r²SCAN+rVV10 predicts that Fr2BiCuBr6 [Fm-3m] has a theoretical Eg of 0.84 eV.
DFT-r2SCAN predicts that BaNi2Al [Pmmn] has a C_abs/V of a small sphere in water (400–700 nm) of 21 μm²/μm³ and a C_abs/V of a small sphere in water (700–1350 nm) of 5.5 μm²/μm³.
DFT-r2SCAN predicts that NdPm2SmN4 [P2/m] (remark: 4f levels left out) has a theoretical smallest direct gap of 0.15 eV.
DFT-r2SCAN gives Cm2Sn2O7 [Fd-3m] a principal component of the electric field gradient at the tin site of 7.00 ×10²¹ V/m² and a (Vxx − Vyy)/Vzz at the Sn site of 0.00.
r²SCAN+rVV10 predicts that CoBi2 [C2/m] has a heat of formation of 0.21 eV per atom.
DFT-r2SCAN gives KPdCmO3 [C2/m] a hole effective mass along the b axis of 1.1 m_e.
r²SCAN+rVV10 predicts that BaSr2MgCl8 [P2/m] has a volume per atom of 29.9 Å³ per atom.
r²SCAN+rVV10 gives Pt3IrTe8 [C2/m] a real part of the dielectric function at 633 nm of 0.82 and an imaginary part of the dielectric constant at a wavelength of 633 nm of 25.
DFT-r2SCAN predicts that NiPtSn2 [P-3m1] has a modulus of rigidity of 52.9 GPa, a Young's modulus of 140 GPa, a Poisson's ratio (μ) of 0.33, a volumetric mass density of 11 g cm⁻³, a B of 133 GPa and a universal anisotropy index A^U of 1.1.
r²SCAN+U shifted to the HSE06 gap predicts that Mg3Fe2O5 [P-1] has a principal refractive index at 589 nm (49° from b) of 1.92, a principal refractive index at 589 nm (axis inclined 53° to c) of 1.95 and a principal refractive index at 589 nm (23° from a) of 1.98.
DFT-r2SCAN gives LaYCo2Sn2C [Cm] a bare Drude plasma energy of 3.34 eV, an unscreened plasma energy (minimum over polarisation directions) of 2.56 eV, a lowest plasmon frequency of 14.15 eV, an opaque-surface solar absorptance α_sol of 51 %, a luminous transmittance of a 10 nm thick film of 29 % and a bandwidth of hyperbolic dispersion of 0.00 eV.
r²SCAN+rVV10 predicts that K3LuCl6 [R-3] has a volume per atom of 30.8 Å³ per atom.